Simulation summary

DFT (r2SCAN) run on InGaZnO₄ quenched into the amorphous state at 3 K ps⁻¹, O atom (bonded to 3 In and 1 Zn at 2.11 to 2.17 Å), melt-quench model no. 3, without defects (remark: such values missed their lab check; a learned potential made the glass) finished: ¹⁷O QCC (C_Q) = 3.52 MHz, electric-field-gradient (EFG) asymmetry η = 0.38